Simulation summary

r2SCAN with semicore states gives an O atom (bonded to 1 In, 1 Ga and 1 Zn at 1.84 to 2.08 Å) in amorphous InGaZnO4 (defect-free, quenched sample 7) (remark: such values missed their lab check; a learned potential made the glass) a C_Q(¹⁷O) of 3.89 MHz.